First-principles data

* TiReS3Se [P3m1]: DFT-LDA (remark: doubtful: it includes the strain energy of another functional's geometry) formation energy per atom -0.89 eV per atom
* NiYBO₄ [Pnma]: PBE+U formation energy per atom -2.81 eV per atom
* Sr2TiNbO6 [P4/mmm]: SevenNet-l3i5 (machine-learned potential) formation energy per atom -2.95 eV per atom
* MoSn₃Se₄Te₄ [P3m1]: DFT (PBE) (remark: doubtful: it includes the strain energy of another functional's geometry) formation energy per atom -0.06 eV per atom
* Zn₄Mg₃O₇ [R3m], ordered, space group R3m, 14% unlike pairs: MACE-MPA-0 (machine-learned potential) formation energy per atom -2.07 eV per atom
* 14H-SiC [P3m1]: MACE-MPA-0 (machine-learned potential) formation energy per atom -0.28 eV per atom; vs measured: SiC (phase not stated): formation enthalpy = -65.3 kJ/mol, or -0.338 eV/atom (298 K, marked uncertain)
* Ni₃TiSi₃Ge [Pm]: vdW-DF-cx formation energy per atom -0.37 eV per atom
* ordered Ba₀.₅Ca₀.₅CdO₂ [P4/mmm]: MACE-MPA-0 (machine-learned potential) formation energy per atom -1.83 eV per atom
* PbHfSr₂O₆ [I4/m]: revPBE (remark: doubtful: it includes the strain energy of another functional's geometry) formation energy per atom -2.34 eV per atom
* GeTaCSn [P3m1]: DFT (PBE) formation energy per atom 0.66 eV per atom
* Zr₄C₃N [R3̄m]: r2SCAN+rVV10 (remark: doubtful: it includes the strain energy of another functional's geometry) formation energy per atom -1.37 eV per atom
* ordered InAs₀.₂₅P₀.₇₅ [P4̄3m]: DFT-LDA formation energy per atom -0.22 eV per atom
* InSbNAs [R3m]: MACE-MPA-0 (machine-learned potential) (remark: doubtful: it relaxed to a cell whose proportions differ from the given one's by over 8%) formation energy per atom 0.28 eV per atom
* TaCrS₄ [P6̄m2]: DFT (PBE) (remark: doubtful: it includes the strain energy of another functional's geometry) formation energy per atom -0.88 eV per atom
* alpha-NaFeO2 [R-3m]: DFT (PBEsol) (remark: not the ground state) formation energy per atom -1.41 eV per atom; vs measured: formation enthalpy = -698 kJ/mol (trigonal, 298 K)
* BC2P [P2221]: MACE-MPA-0 (machine-learned potential) formation energy per atom 0.25 eV per atom
* Ge₇C [P3m1]: rSCAN (remark: doubtful: it includes the strain energy of another functional's geometry) formation energy per atom 0.35 eV per atom
* SnSSe [P3m1], ordered, space group P3m1, 40% unlike pairs: rev-vdW-DF2 formation energy per atom -0.41 eV per atom
* ordered W₀.₅Mo₀.₅SSe [P3m1]: SCAN (remark: doubtful: it includes the strain energy of another functional's geometry) formation energy per atom -0.72 eV per atom
* ordered W₀.₂₅Mo₀.₇₅Se₀.₂₅Te₁.₇₅ [P3m1]: rev-vdW-DF2 formation energy per atom -0.25 eV per atom
* ordered ZnIn₀.₅Al₁.₅O₄ [Cm]: PBEsol+D3 (remark: doubtful: it includes the strain energy of another functional's geometry) formation energy per atom -2.36 eV per atom
* monoclinic InSe: rev-vdW-DF2 formation energy per atom -0.49 eV per atom; vs measured: InSe (phase not stated): formation enthalpy = -118 kJ/mol (298.15 K)
* Pb2GeSe3 [P-3m1]: PET-OMAD-S (machine-learned potential) formation energy per atom -0.42 eV per atom
* Ni₂IrCoSi₄ [Pm]: DFT-LDA (remark: doubtful: it includes the strain energy of another functional's geometry) formation energy per atom -0.62 eV per atom
* InGaS2 [P63mc]: PBE+D3(BJ) formation energy per atom -0.62 eV per atom
* ordered IrPtGe₀.₅Si₁.₅ [Pm]: DFT (PBEsol) formation energy per atom -0.71 eV per atom
* ordered Cd₀.₄Mg₀.₆O [I4̄m2]: DFT (PBEsol) formation energy per atom -2.00 eV per atom
* ordered AgInSe₀.₅Te₁.₅ [Pm], ordered, space group Pm, 50% unlike pairs: PET-MAD-S 1.6 (machine-learned potential) formation energy per atom -0.35 eV per atom
* Y₂Ge₂Te₅ [P3̄m1], ordered, space group P3̄m1, 43% unlike pairs: rVV10 formation energy per atom -0.76 eV per atom
* CoAgAsCl [R3m]: DFT (PBEsol) formation energy per atom -0.15 eV per atom
* CoVSi [F4̄3m]: DFT (PBEsol) formation energy per atom -0.61 eV per atom
* ordered Sn₀.₅Ge₂.₅C [P3m1]: rev-vdW-DF2 formation energy per atom 1.05 eV per atom